gaseous TaO(NH2)2⁺, singlet, cation of: diamidooxotantalum | ωB97X-D3(BJ) | R_Ta–O: 1.684 Å | Ta–N distance (center to ligand): 1.933 Å | N–Ta–N valence angle: 112 degrees | nitrogen–tantalum–oxygen angle: 106 degrees
the second transition state in the aqueous cleavage of the Ta-O bond of TaO(OH)2-OTaO(OH)2 (a cluster model of Ta2O5) by H2SO4, 3 further explicit waters, etchant at 1 mol/L, its parts already together, a path on which the metal first binds the new group; at this point: H transfer | B3LYP-D4/C-PCM | length of the Ta–O bond to the leaving group: 2.098 Å | imag. freq. (abs. value): 978 1/cm
post-reaction complex of the ligand exchange Ta(CH₃O)₅ + AlH₃ → TaH(CH₃O)₄ + AlH₂(CH₃O) in the gas phase, S = 0 | ωB97X-D3(BJ) | Ta-O bond length (bond that breaks during the reaction): 2.15 Å | MBO of the Ta–O bond that breaks in the reaction: 0.48 | Al-H bond length (bond that breaks during the reaction): 2.94 Å | MBO of the Al–H bond that breaks in the reaction: 0.00 | r_Ta–H (bond formed during the reaction): 1.82 Å | Mayer bond order for the tantalum–hydrogen bond established in the course of the reaction: 0.99
gaseous Ta(OH)2 | PBE0-D3(BJ) (remark: a ground state's spin is unsure) | Ta-O bond distance, center to ligand: 1.863 Å | central Ta atomic charge from intrinsic atomic orbitals: 0.70 e | q_Bader(Ta), central atom: 1.32 e
fourth transition state in the aqueous cleavage of the Ta-O bond of TaO(OH)2-OTaO(OH)2 (a cluster model of Ta2O5) by two HF, 3 further explicit waters, etchant at 1 mol/L, its parts already together, a path on which the metal first binds the new group; at this point: 2 H transfers | B3LYP-D4/C-PCM | length of the Ta–O bond to the leaving group: 2.013 Å | imag. freq. (abs. value): 281 1/cm
gas-phase formation of Ta(HCOO)F₄ and HF from TaF₅ and HCOOH by protonolysis | ωB97X-D3(BJ) | Ta-O bond length in the first product (bond formed by the reaction): 2.16 Å | Ta–O Mayer bond order in the first product (new bond): 1.14 | Hirshfeld partial charge on the Ta atom of the first product: 0.94 e | r(H–F) for the bond formed in the second product: 0.93 Å | H–F Mayer bond order in the second product (new bond): 0.97
the first transition state in the aqueous cleavage of the Ta-O bond of TaO(OH)2-OTaO(OH)2 (a cluster model of Ta2O5) by HF2⁻ with NH4⁺, 3 further explicit waters, etchant at 1 mol/L, its parts already together, a path on which the metal first binds the new group; at this point: Ta-F forms | B3LYP-D4/C-PCM | length of the Ta–O bond to the leaving group: 1.914 Å | imag. freq. (abs. value): 59 1/cm | Ta···F distance for the bond being formed: 2.959 Å | angle θ between the incipient bond and the bond to the leaving group (LG): 77 degrees
gaseous TaO(NEtMe)3 | PBE0-D3(BJ) | Ta-O bond distance, center to ligand: 1.723 Å | Ta-N bond distance, center to ligand: 1.987 Å | central Ta atomic charge from intrinsic atomic orbitals: 1.54 e | q_Bader(Ta), central atom: 2.63 e
second transition state for Ta–O bond breaking in Ta₂O₅ wet etching by aqueous F⁻ (cluster model TaO(OH)₂-OTaO(OH)₂), 3 further explicit waters, etchant at 1 mol/L, a path on which the metal first binds the new group; at this point: Ta-O breaks | B3LYP-D4/C-PCM | length of the Ta–O bond to the leaving group: 3.350 Å | imag. freq. (abs. value): 37 1/cm
third transition state in the aqueous cleavage of the Ta-O bond of TaO(OH)2-OTaO(OH)2 (a cluster model of Ta2O5) by NH2OH (by its O), 3 further explicit waters, etchant at 1 mol/L, a path on which the metal first binds the new group; at this point: Ta-O breaks | B3LYP-D4/C-PCM | length of the Ta–O bond to the leaving group: 3.188 Å | imag. freq. (abs. value): 70 1/cm
first intermediate of Ta–O bond scission in TaO(OH)₂-OTaO(OH)₂ (Ta₂O₅ cluster model) by H₃PO₄ in water, 3 further explicit waters, etchant at 1 mol/L, a path on which the metal first binds the new group; at this point: with the bond whole and a new group other than water on the metal | B3LYP-D4/C-PCM | length of the Ta–O bond to the leaving group: 1.936 Å
third transition state in the aqueous cleavage of the Ta-O bond of TaO(OH)2-OTaO(OH)2 (a cluster model of Ta2O5) by acetic acid, 3 further explicit waters, etchant at 1 mol/L, a path on which the metal first binds the new group; at this point: Ta-O breaks | B3LYP-D4/C-PCM | length of the Ta–O bond to the leaving group: 3.084 Å | imag. freq. (abs. value): 97 1/cm
gaseous TaOF3⁺, doublet, cation of: trifluorooxotantalum | ωB97X-D3(BJ) | R_Ta–O: 1.890 Å | Ta–F distance (center to ligand): 1.808 Å | minimum F-Ta-F angle: 108 degrees | maximum F-Ta-F angle: 113 degrees | smallest angle subtended at tantalum by its fluorine and oxygen neighbours: 107 degrees | widest F–Ta–O angle: 109 degrees
third intermediate in the aqueous cleavage of the Ta-O bond of TaO(OH)2-OTaO(OH)2 (a cluster model of Ta2O5) by H2SO4, 3 further explicit waters, etchant at 1 mol/L, its parts already together, a path on which the metal first binds the new group; at this point: with the bond whole and a new group other than water on the metal | B3LYP-D4/C-PCM | length of the Ta–O bond to the leaving group: 2.450 Å
gaseous Ta(OH)3, name: trihydroxotantalum | ωB97X-D3(BJ) | Ta–O distance (center to ligand): 1.865 Å | O–Ta–O valence angle: 120 degrees
first transition state in the aqueous cleavage of the Ta-O bond of TaO(OH)2-OTaO(OH)2 (a cluster model of Ta2O5) by NH2OH (by its O), 3 further explicit waters, etchant at 1 mol/L, a path on which the metal first binds the new group; at this point: Ta-O forms and H transfer | B3LYP-D4/C-PCM | length of the Ta–O bond to the leaving group: 1.918 Å | imag. freq. (abs. value): 69 1/cm | Ta···O distance for the bond being formed: 2.898 Å | angle θ between the incipient bond and the bond to the leaving group (LG): 73 degrees